Calculated properties

According to rev-vdW-DF2, CH₂CH* → CH₂* + CH* on TiSi(210) (Si-term., b < c < a) (remark: this method missed its lab check) has an Ea from the adsorbed reactant of 1.48 eV.